## F4MgSr [Cmc21, orthorhombic], scandium substitutional on magnesium, in the growth limit that most favours this defect
r2SCAN with HSE06 band edges results
formation energy with Fermi level at valence band top (charge +1): -6.77 eV
formation energy with Fermi level at valence band top (charge 0): 1.28 eV
formation energy with Fermi level at valence band top (charge -1): 9.96 eV
formation energy with Fermi level at valence band top (charge -2): 19.11 eV
formation energy with Fermi level at valence band top (charge -3): 28.97 eV

## (011) HO5SY surface [P21/c, monoclinic], terminated by O (out of SO) over O (out of YO), a half-occupied layer of H, Y (out of YO), 2 O, S (out of SO) and 2 O, from the bulk band edges
HSE06 hybrid DFT results
ionization energy: 8.50 eV

## (101) AlGa2Nb surface [I-4m2, tetragonal], terminated by a half-occupied layer of Ga over Al
r2SCAN meta-GGA results
work function: 4.46 eV

## zircon-type HfO4Si, oxygen–silicon divacancy
HSE06 hybrid DFT results
remark: v_O–v_Si can rearrange into a lower defect; v_Si(-4) may not be converged; v_Si can rearrange into a lower defect
binding energy (positive if they attract) (Fermi level at mid-gap): 5.33 eV

## paratellurite (O2Te), vacancy on the oxygen sublattice, in the growth limit that most favours this defect
r2SCAN with HSE06 band edges results
remark: further charges may be stable
formation energy with Fermi level at valence band top (charge +2): -2.64 eV
formation energy with Fermi level at valence band top (charge +1): -0.68 eV
formation energy with Fermi level at valence band top (charge 0): 1.09 eV

## OZn [P63mc, hexagonal]
r2SCAN with HSE06 band edges results
p type limit above valence band: 0.01 eV
n type limit below conduction band: -2.00 eV

## GaInO4Zn [P2/m, monoclinic], gallium–oxygen divacancy, ordered alloy
HSE06 hybrid DFT results
remark: v_Ga can rearrange into a lower defect
binding energy (positive if they attract) (Fermi level at the conduction band's bottom): 2.19 eV

## ScRuP [P-62m]
r2SCAN meta-GGA results
energy of formation: -1.29 eV/atom